* hexagonal CdSe, +0.75% shear, axes [11-20] and [1-100]: LDA average nearest-neighbor distance 2.596 Å, shortest Cd–neighbor distance in the first coordination shell 2.596 Å, distance from Cd to its farthest first-shell neighbor 2.601 Å